Computed values

TiPt5P in P4/mmm, S-for-P substitution, on 1 of 4 sublattice sites | r²SCAN | density of electronic states g(E) within roughly 0.4 eV on either side of the Fermi level: 0.605 states/eV per atom
AgSn2InTe4 in P2/m, neutral Ag-site vacancy, 32-atom simulation cell | rev-vdW-DF2 | density of electronic states g(E) within roughly 0.4 eV on either side of the Fermi level: 0.400 states/eV per atom
La3Cu2Al3 in P21/m, Pb substituting for Al (9-fold site), 1 in 12 | r²SCAN+SOC | density of electronic states g(E) within roughly 0.4 eV on either side of the Fermi level: 0.687 states/eV per atom
Ti6O in C2/m, Pb substituting for Ti, 1 in 24 | r²SCAN+rVV10 | density of electronic states g(E) within roughly 0.4 eV on either side of the Fermi level: 0.864 states/eV per atom
Re3As7 in Im-3m | revTPSS | density of electronic states g(E) within roughly 0.4 eV on either side of the Fermi level: 0.482 states/eV per atom
CaIr4Si2 in P42/mnm | GGA-PBEsol | density of electronic states g(E) within roughly 0.4 eV on either side of the Fermi level: 0.633 states/eV per atom
YNb3Fe8 in P3m1, neutral interstitial N atom, 36-atom simulation cell | GGA-PBEsol | density of electronic states g(E) within roughly 0.4 eV on either side of the Fermi level: 1.232 states/eV per atom | spin polarization near the Fermi level: -9.99 % | total magnetization of the cell: 19.56 μB | highest spin magnetic moment among all atomic sites: 1.489 μB
BaAgAl3 in I4mm, neutral Ba-site vacancy, 25-atom simulation cell | GGA-PBEsol | density of electronic states g(E) within roughly 0.4 eV on either side of the Fermi level: 0.470 states/eV per atom
Ti5VAg8 in Cmmm | r²SCAN (remark: not the ground state; doubtful) | density of electronic states g(E) within roughly 0.4 eV on either side of the Fermi level: 0.615 states/eV per atom | spin polarization near the Fermi level: 17.65 % | highest spin magnetic moment among all atomic sites: 2.494 μB
Ni5SnGe in P4/mmm, Si-for-Ge substitution, on 1 of 4 sublattice sites | r²SCAN (remark: doubtful: the average over energy may be far from the value at the Fermi level itself, and can even change the other way) | density of electronic states g(E) within roughly 0.4 eV on either side of the Fermi level: 0.433 states/eV per atom
Sc12Ir2TeSe3 in P-6 | r²SCAN | density of electronic states g(E) within roughly 0.4 eV on either side of the Fermi level: 0.955 states/eV per atom | mixing enthalpy with respect to P-62m Sc6IrTe2 and P-62m Sc6IrSe2: 5.883 meV/atom
Sc2IrO6 in P42/mnm, Sr-for-Sc substitution, on 1 of 8 sublattice sites | GGA-PBEsol | density of electronic states g(E) within roughly 0.4 eV on either side of the Fermi level: 0.623 states/eV per atom